YLu$_{7}$C$_{3}$N (Cm)
functional: r2SCAN+SOC
remark: doubtful: it includes the strain energy of another functional's geometry
mixing enthalpy with respect to R-3m Y$_{8}$C$_{3}$N and R-3m Lu$_{8}$C$_{3}$N: 2.583 meV atom⁻¹